First-principles data

With DFT-LDA, we obtain for LaRu2GeP (#107) a formation energy of -0.92 eV per atom.

Calculations on SnPb4Se2Te3 (#160) with PET-MAD-S 1.6 (machine-learned potential) yield a formation energy of -0.53 eV per atom.

Calculations on PtCoSi2 (#4) with GGA-PBEsol yield a formation energy of -0.53 eV per atom.

Calculations on MgGeS3 (R-3) with GGA-PBEsol yield a formation energy of -0.70 eV per atom.

With r2SCAN meta-GGA, we obtain for Sc2InGaN4 (#160) (remark: without LO-TO splitting) a highest zone-center phonon frequency of 655 cm⁻¹.

Calculations on HfSn3S3Se5 (#156) (uniaxial [11-20] strain of +1.5%) with HSEsol yield a calculated band gap of 1.03 eV.

Calculations on Na2Li2ZrO4 (#12) with GGA-PBEsol yield a volume of 12.0 Å³ per atom.

Calculations on AgNbMoAl (P4mm) with MACE-MPA-0 (machine-learned potential) yield an elastic constant C44 of 50.24 GPa, a Poisson's ratio (Hill average) of 0.318, a longitudinal speed of sound in a polycrystal of 4.590 km/s, a transverse speed of sound in a polycrystal of 2.370 km/s and an elastic Debye temperature of 306.9 K.

With PET-OMat-S+D3(BJ) (machine-learned potential), we obtain for MgVI4 (#166) (uniaxial [11-20] strain of +2.4%) an energy relative to the unstrained cell of 2.874 meV/atom and a uniaxial stress, positive in tension of 1.157 GPa.

With r2SCAN meta-GGA, we obtain for Nb2Mo3 (#166) (at 2 GPa) a change in volume of -0.855 %.

With WC, we obtain for ScZr2PdCu2Al3 (Amm2) a density of states within about 0.2 eV of the Fermi level of 0.696 states/eV per atom.

With v2-sregTM, we obtain for PdSe5 (#10) a density of states within about 0.4 eV of the Fermi level of 0.369 states/eV per atom.

With PET-OMAD-S (machine-learned potential), we obtain for TaW2Nb (#6) (remark: without LO-TO splitting) a highest zone-center phonon frequency of 217 cm⁻¹.

Calculations on Ni2CuAl (#123) with GGA-PBEsol yield a bulk modulus of 187 GPa.

Calculations on CuAl2-type Ta2Ni with BEEF-vdW yield a density of states within about 0.2 eV of the Fermi level of 1.021 states/eV per atom.

With r2SCAN meta-GGA, we obtain for Ti2TaNbCu8 (#12) a density of states within about 0.4 eV of the Fermi level of 0.423 states/eV per atom, a highest zone-centre vibration of the computed cell of 307.7 cm⁻¹ and an energy of mixing from TiNbCu4 and TiTaCu4 in the Immm structure of 0.174 meV/atom.

With HSE06 hybrid DFT, we obtain for YAuNi (#74) (fixed YPtNi cell) a density of states within about 0.2 eV of the Fermi level of 0.436 states/eV per atom.

Calculations on Mn5Ge (#164) with r2SCAN+SOC yield a calculated band gap of 0.00 eV.

Calculations on TlInCd2F4Cl2 (#107) (at 2 GPa) with PET-OMat-S (machine-learned potential) yield a volume of 21.2 Å³ per atom.

Calculations on CoPdNi2 (#123) with HISS (remark: doubtful: it relaxed to a cell whose proportions differ from the given one's by over 8%) yield a transverse speed of sound in a polycrystal of 2.276 km/s and an elastic Debye temperature of 322.8 K.

Calculations on Ga3AlPAs3 (#25) ((001) biaxial strain, ε = +1%) with GGA-PBEsol yield a lowest optical phonon at the zone centre (negative if imaginary) of 72.15 cm⁻¹.

Calculations on ZnIn4P4S (#160) with HSE06 hybrid DFT yield a calculated smallest direct gap of 1.358 eV and a hole mass (harmonic mean over directions) of 0.246 m_e.

Calculations on Zr2In (I4/mmm) with DFT-LDA yield a lowest optical phonon at the zone centre (negative if imaginary) of 104.9 cm⁻¹.

With r2SCAN+rVV10, we obtain for Ba2Sr2Bi2O (I4/mmm) a formation energy of -1.64 eV per atom.

With r2SCAN+rVV10, we obtain for Sn2Pb2SeTe3 (R3m) a mean electron effective mass of 0.13 electron masses.

Calculations on Zr6GaSi (P-6m2) with HSE06 hybrid DFT (remark: doubtful: it includes the strain energy of another functional's geometry) yield a formation energy of -0.35 eV per atom.

Calculations on Al4NAs2P (#82) with GGA-PBEsol yield a bulk modulus of 97 GPa.

With r2SCAN+D3(BJ), we obtain for Al4AsBi3 (#215) (remark: doubtful: it includes the strain energy of another functional's geometry) a formation energy of -0.06 eV per atom.

Calculations on Ge5SSe3Te (#160) (at 1.5 GPa) with GGA-PBEsol yield a volume of 21.6 Å³ per atom.

With r2SCAN meta-GGA, we obtain for La2Mn2O3Te2 (I4/mmm) (-1.6% biaxial strain in the (100) plane) an energy relative to the unstrained cell of 4.233 meV/atom and a mean in-plane stress, positive in tension of -2.147 GPa.

Calculations on Zr3Mo (#71) with GGA-PBEsol yield a volume of 20.2 Å³ per atom.

With DFT-LDA, we obtain for NbMn4Al (#216) (remark: doubtful) a volume of 11.9 Å³ per atom.